Calculated properties

## monoclinic P21/c Hf0.5Zr0.5O2 doped with 6.25% Ti on the cation sites, Hf15Zr15Ti2O64 SQS supercell, one configuration, matched to the polar phase's (001) plane at +1% biaxial strain, own lowest-energy orientation
r2SCAN+rVV10 results
monoclinic angle: 99.0 degrees
volume per cation site: 34.49 Å³
mean in-plane stress (positive if tensile): 3.9 GPa

## gas-phase reaction SiI3N(C(CH3)(NCH3))(CH3) → SiI2N(C(CH3)(NCH3))(CH3) + I
RPBE//PBE0-D3(BJ) results
reaction enthalpy at 298 K: 211.4 kJ/mol

## α-cristobalite SiO2(101) with 4.9 Si-H per nm², etch step (*O)3SiH + HF(g) + H2O(g) → (*O)3SiF + H2(g) + H2O(g) (HF replacing H, with H2O as the proton's relay), A_cell = 1.63 nm²
r2SCAN+rVV10 results
remark: not checked against measurements
co-adsorption energy of both molecules before reaction (negative if bound): -0.84 eV
reaction energy (from the separated reactants to the separated products): -1.50 eV
reaction energy (from the separated reactants to the adsorbed products, before desorption): -1.73 eV
desorption energy of both gaseous products: 0.23 eV

## the gas-phase reaction MoO2Cl2(PMe3) → MoO2Cl2 + PMe3
ωB97M(2)//PBE0-D3(BJ) results
remark: this method missed its lab check
bond dissociation enthalpy at 298 K: 99.9 kJ/mol